Simulation summary

According to PBE, Mg3Cd3Zn6Se4S8 (#8) (remark: doubtful: it includes the strain energy of another functional's geometry) has an energy of mixing from MgCdZn2S4 and MgCdZn2Se4 in the P3m1 structure of 3.599 meV/atom.